First-principles data

amorphous In-Ga-O with In:Ga = 1:2, H atom (neighbours Ga at 1.62 Å (which has 4 O), Ga at 1.93 Å (5 O); nearest O at 2.44 and 2.59 Å) at an O vacancy holding one H (charge 0; as H on metal; the missing O was bonded to 3 Ga; nearest metals Ga at 1.6 Å, Ga at 2.2 Å, Ga at 2.6 Å, Ga at 2.8 Å and Ga at 3.1 Å)
functional: HSE06 on r²SCAN geometries
remark: not checked against measurements; a learned potential made the glass; this form is never the stable one in HSE06
isotropic hyperfine constant A_iso of ¹H: 21.5 MHz
weakest principal hyperfine coupling to the hydrogen-1 nucleus: 20.4 MHz
¹H hyperfine coupling tensor principal component (intermediate in magnitude): 20.7 MHz
largest-magnitude principal value of the ¹H hyperfine tensor: 23.3 MHz

wet-etch step in which aqueous HF₂⁻ breaks the Ge-Si bond of the SiGe cluster model GeH₂(SiH₃)-SiH₃, no additional explicit waters, 1 M etchant, associative alternative to the lowest path found
functional: r²SCAN-D4/SMD//B3LYP-D4
remark: this method missed its lab check; with so few waters the barrier may be far off; ωB97M-V's barriers for Ge and SiGe are far above those from measured etch rates
Gibbs free energy of activation ΔG‡ at 25 °C for the greatest climb from the reactants or any previously reached minimum: 141.4 kJ/mol